Calculated properties

Within r2SCAN+rVV10, isolated Mn_ad on Au(111) (biaxial tension, ε = 1.5%) is found to have a distance to the nearest Au atom (at the easiest hop's saddle) of 2.51 Å, a height above the clean surface's outermost atom (at the easiest hop's saddle) of 1.79 Å, a Bader charge (at the easiest hop's saddle) of 0.88 e and a magnitude of its Hirshfeld spin moment (at the easiest hop's saddle) of 4.80 μB.